Calculated properties

Within a mean-field microkinetic model on optB88-vdW//rev-vdW-DF2 (worse than guessing on published processes), thermal ALD of TiSi2 on Si-terminated C54-TiSi2(111) from Ti(N(CH3)2)2Cl2, then SiH2I2 (doses: 10 Pa for 2 s then 100 Pa for 10 s, with 5 s purges) (remark: this model missed its lab check; growth from the precursor alone may be false; the model has no sink for the precursor's carbon, so any that stays limits growth; some by-products' volatility is assumed; saturation is unsure, as dense layers rebuild the surface; no growth of TiSi2, with solid SiC favoured; that may be false, as this functional puts deposition too far uphill) is found to have a net Si growth per cycle at 100 °C of 0.00 atoms/nm², a net Ti growth per cycle at 100 °C of 0.00 atoms/nm², a net Si growth per cycle at 200 °C of 0.00 atoms/nm² and a net Ti growth per cycle at 200 °C of 0.00 atoms/nm².

Within a mean-field microkinetic model on optB88-vdW//rev-vdW-DF2 (worse than guessing on published processes), thermal ALD of WSi2 on Si-terminated tetragonal WSi2(112) from W(CO)6, then SiHCl3, then H2 (doses: 10 Pa for 2 s then 100 Pa for 10 s then 100 Pa for 10 s, with 5 s purges) (remark: this model missed its lab check; growth from the precursor alone may be false; the model has no sink for the precursor's carbon, so any that stays limits growth; unlimited, CVD-like growth from an endless supply of gas, off the film's composition) is found to have a net Si growth per cycle at 400 °C of 0.024 atoms/nm² and a net W growth per cycle at 400 °C of 31 atoms/nm².